DFT results

compound & symmetry & system & observed & theory & remark & result \\
\hline
HgCd3S2Te2 & #156 & - & - & DFT-HSE06 & - & computed E_gap 0.5 eV \\
CaCu2Se2 & #164 & - & - & DFT-PBEsol & - & second-order elastic constant C44 -3.27 GPa \\
W2Al2SO7 & #44 & - & - & DFT-r2SCAN & - & highest Γ-point phonon frequency of the simulation cell 873.5 1/cm \\
Hf3S3Se2Te & P3m1 & - & - & HSEsol+SOC & - & computed E_gap 0.0 eV \\
MgZrGa2 & #123 & - & - & PET-OMAD-S (machine-learned potential) & without LO-TO splitting & highest Γ-point phonon frequency 293 1/cm \\
In3Ga2Al2P7 & I-4m2 & - & - & DFT-r2SCAN & - & directionally averaged hole effective mass (harmonic mean) 0.277 m₀ \\
ScTi & #164 & superlattice, 2/2 stacking & - & DFT (LDA) & doubtful & magnetic moment per atom 0.0 μ_B/atom \\
ordered Ge0.6Si0.4 & #166 & biaxial ε_∥ = +4.5%, (0001) plane & - & DFT-HSE06 & - & computed direct band gap 0.360 eV; strain energy E_s 50.64 meV/atom; average in-plane stress (σ_xx + σ_yy)/2 (tensile > 0) 7.723 GPa \\
Ga7PSb6 & #119 & - & - & LDA (VWN) & - & computed E_gap 0.0 eV \\
δ-Pd2Al3 & #164 & pressurized to 1.5 GPa & - & DFT-PBEsol & without LO-TO splitting & highest Γ-point phonon frequency 346 1/cm \\
GaS & #194 & - & GaS (hexagonal, P63/mmc): formation enthalpy = -209.2 kJ/mol (298 K) & r2SCAN+rVV10 & - & ΔH_f -0.5 eV per atom \\
MoS2 & #187 & - & - & DFT (LDA) & - & computed E_gap 1.3 eV \\